Relaxed structures from a DFT study of interstitial Fe in GaAs (F-43m)

They can include metastable forms and reference structures, such as a clean host or a free molecule. Learned potentials proposed many of the starting structures, and made any amorphous part.

A periodic cell (As108FeGa108, charge +2, net moment 4 μB), relaxed in HSE06:
217
Lattice="0 0 -17.0037 17.0042 0 0 0 -17.0043 0" pbc="T T T"
Ga 2.857 -14.205 -16.971
Ga 8.52 -14.188 -16.987
Ga 14.166 -14.174 -17.001
Ga 11.34 -11.343 -17.001
Ga 16.973 -11.317 -16.973
Ga 8.535 -8.525 -16.973
Ga 14.166 -8.498 -17
Ga 11.342 -5.667 -17.001
Ga 16.987 -5.651 -16.988
Ga 5.65 -5.638 -16.975
Ga 2.83 -2.829 -16.999
Ga 8.506 -2.83 -17.001
Ga 14.168 -2.832 -17.001
Ga -0.002 -0.006 -17.001
Ga 5.675 -0.004 -17
Ga 11.34 -0.004 -17.001
As 1.413 -15.599 -15.576
As 7.086 -15.591 -15.583
As 12.753 -15.589 -15.586
As 9.923 -12.754 -15.583
As 15.578 -12.759 -15.577
As 4.253 -12.747 -15.589
As 1.424 -9.918 -15.59
As 7.078 -9.921 -15.59
As 12.753 -9.92 -15.587
As 4.25 -7.092 -15.59
As 9.929 -7.082 -15.577
As 15.584 -7.085 -15.584
As 12.754 -4.25 -15.586
As 1.417 -4.248 -15.584
As 7.09 -4.243 -15.578
As 4.252 -1.416 -15.586
As 9.921 -1.417 -15.586
As 15.586 -1.418 -15.586
Ga -0.001 -14.173 -14.165
Ga 5.674 -14.171 -14.169
Ga 11.34 -14.174 -14.167
Ga 2.835 -11.336 -14.166
Ga 8.503 -11.342 -14.169
Ga 14.167 -11.336 -14.164
Ga 0 -8.497 -14.17
Ga 5.668 -8.503 -14.167
Ga 11.341 -8.504 -14.163
Ga 2.829 -5.668 -14.17
Ga 8.505 -5.667 -14.165
Ga 14.168 -5.666 -14.167
Ga 5.668 -2.831 -14.165
Ga 11.338 -2.834 -14.169
Ga 17.002 -2.832 -14.167
Ga 2.836 -0.005 -14.162
Ga 8.506 -0.004 -14.167
Ga 14.17 -0.002 -14.169
As 4.252 -15.583 -12.754
As 9.921 -15.589 -12.754
As 15.587 -15.589 -12.753
As 1.418 -12.753 -12.756
As 7.086 -12.753 -12.752
As 12.754 -12.755 -12.754
As 4.251 -9.919 -12.754
As 9.915 -9.92 -12.754
As 15.591 -9.919 -12.754
As 1.417 -7.085 -12.753
As 7.085 -7.086 -12.756
As 12.754 -7.085 -12.753
As 4.251 -4.255 -12.754
As 9.921 -4.251 -12.754
As 15.586 -4.25 -12.754
As 1.416 -1.418 -12.753
As 7.087 -1.418 -12.754
As 12.754 -1.417 -12.754
Ga 2.83 -14.171 -11.339
Ga 8.506 -14.173 -11.342
Ga 14.169 -14.173 -11.339
Ga 0 -11.341 -11.338
Ga 5.669 -11.336 -11.341
Ga 11.341 -11.336 -11.344
Ga 2.835 -8.503 -11.341
Ga 8.503 -8.498 -11.339
Ga 14.168 -8.503 -11.341
Ga -0.002 -5.666 -11.341
Ga 5.673 -5.668 -11.339
Ga 11.34 -5.666 -11.339
Ga 2.835 -2.832 -11.341
Ga 8.506 -2.833 -11.34
Ga 14.17 -2.834 -11.338
Ga -0.002 -0.003 -11.339
Ga 5.668 -0.005 -11.344
Ga 11.338 -0.002 -11.337
As 1.417 -15.59 -9.924
As 7.091 -15.599 -9.931
As 12.755 -15.589 -9.922
As 9.931 -12.759 -9.931
As 15.584 -12.753 -9.924
As 4.251 -12.747 -9.919
As 1.423 -9.919 -9.919
As 7.079 -9.918 -9.919
As 12.752 -9.919 -9.921
As 4.251 -7.091 -9.919
As 9.922 -7.085 -9.924
As 15.58 -7.081 -9.928
As 12.753 -4.25 -9.922
As 1.413 -4.244 -9.928
As 7.085 -4.248 -9.924
As 4.251 -1.416 -9.921
As 9.921 -1.419 -9.922
As 15.586 -1.416 -9.922
Ga 5.649 -14.205 -8.536
Ga 11.343 -14.174 -8.506
Ga 16.988 -14.187 -8.519
Ga 2.813 -11.358 -8.502
Ga 8.536 -11.317 -8.535
Ga 14.166 -11.341 -8.507
Ga 5.69 -8.48 -8.502
Ga 11.339 -8.497 -8.506
Ga 16.978 -8.519 -8.528
Ga 8.519 -5.651 -8.52
Ga 14.166 -5.666 -8.506
Ga 2.851 -5.642 -8.528
Ga 5.673 -2.829 -8.508
Ga 11.34 -2.832 -8.505
Ga 17.002 -2.83 -8.506
Ga 2.829 -0.003 -8.506
Ga 8.506 -0.006 -8.506
Ga 14.169 -0.003 -8.505
As 7.162 -12.831 -7.159
As 4.25 -15.59 -7.081
As 9.932 -15.6 -7.092
As 15.583 -15.59 -7.086
As 1.402 -12.767 -7.096
As 12.753 -12.754 -7.087
As 4.258 -9.925 -7.06
As 9.922 -9.918 -7.081
As 15.582 -9.919 -7.084
As 7.098 -7.069 -7.096
As 12.754 -7.084 -7.088
As 1.363 -7.032 -7.142
As 4.251 -4.244 -7.086
As 9.923 -4.247 -7.086
As 15.579 -4.243 -7.092
As 1.416 -1.417 -7.088
As 7.086 -1.416 -7.088
As 12.755 -1.419 -7.088
Ga 5.787 -11.454 -5.781
Ga 2.813 -14.177 -5.688
Ga 14.166 -14.175 -5.673
Ga 16.99 -11.361 -5.691
Ga 11.343 -11.337 -5.67
Ga 8.509 -8.479 -5.689
Ga 14.163 -8.501 -5.67
Ga 2.743 -8.403 -5.734
Ga 11.34 -5.665 -5.674
Ga 5.694 -5.649 -5.693
Ga 16.979 -5.642 -5.654
Ga 2.833 -2.826 -5.67
Ga 8.508 -2.829 -5.673
Ga 14.167 -2.831 -5.668
Ga 5.67 -0.007 -5.67
Ga 11.344 -0.007 -5.668
Ga 17.001 -0.003 -5.674
Ga 8.539 -14.207 -5.647
As 1.42 -15.591 -4.252
As 7.083 -15.593 -4.252
As 12.753 -15.587 -4.252
As 9.925 -12.751 -4.252
As 15.581 -12.752 -4.251
As 4.254 -12.744 -4.252
As 7.076 -9.923 -4.254
As 12.753 -9.919 -4.252
As 9.923 -7.088 -4.252
As 15.581 -7.086 -4.254
As 12.753 -4.252 -4.253
As 1.417 -4.244 -4.254
As 7.085 -4.244 -4.251
As 4.251 -1.416 -4.252
As 9.92 -1.416 -4.251
As 15.587 -1.416 -4.253
As 1.41 -9.923 -4.248
Fe 4.275 -9.949 -4.227
As 4.254 -7.068 -4.25
Ga 16.972 -14.204 -2.853
Ga 8.534 -5.637 -2.852
Ga 5.691 -14.179 -2.816
Ga 11.341 -14.175 -2.828
Ga 8.511 -11.36 -2.815
Ga 14.163 -11.337 -2.833
Ga 11.343 -8.502 -2.834
Ga 16.99 -8.477 -2.813
Ga 5.772 -8.371 -2.754
Ga 14.166 -5.665 -2.83
Ga 2.809 -5.649 -2.812
Ga 5.67 -2.826 -2.833
Ga 11.342 -2.83 -2.835
Ga 17 -2.829 -2.83
Ga 2.834 -0.007 -2.833
Ga 8.507 -0.005 -2.828
Ga 14.165 -0.006 -2.835
Ga 2.702 -11.449 -2.745
As 4.248 -9.92 -1.453
As 4.254 -15.592 -1.422
As 9.924 -15.591 -1.417
As 15.576 -15.599 -1.412
As 7.101 -12.769 -1.408
As 12.755 -12.755 -1.416
As 9.923 -9.922 -1.423
As 15.582 -9.918 -1.42
As 1.401 -7.068 -1.41
As 12.752 -7.085 -1.417
As 4.251 -4.244 -1.419
As 9.93 -4.242 -1.412
As 15.583 -4.247 -1.418
As 1.416 -1.416 -1.417
As 7.087 -1.418 -1.416
As 12.753 -1.418 -1.416
As 1.348 -12.828 -1.344
As 7.155 -7.021 -1.349
Ga 5.689 -11.358 -0.005
Ga 2.812 -8.479 -0.006
